Formula & System & Method & Remark & +1/0 trap level above the valence band edge of amorphous Si$_2$N$_2$O [eV] & Trap depth below the conduction band of amorphous Si$_2$N$_2$O, +1/0 transition [eV] & E(0/-1) − E$_V$, with E$_V$ of Si [eV] & (0/-1) charge transition level below the CBM of Si [eV] & 0/-1 trap level above the valence band edge of amorphous Si$_2$N$_2$O [eV] & Trap depth below the conduction band of amorphous Si$_2$N$_2$O, 0/-1 transition [eV] \\
\hline
Si vacancy near the Si$_2$N$_2$O/Si(001) interface & depth 0.9 Å in Si (interface 1), 2 N + 2 Si coordination & HSE06 & one site in one model; a nearby site is lower; a lower state of another sort isn't counted; includes a wider rearrangement of the stack; the carrier is trapped on other atoms nearby; its rebonding leaves an atom further out short of a bond; this method missed its lab check & 1.92 & 3.09 & 0.95 & 0.17 & 2.45 & 2.56 \\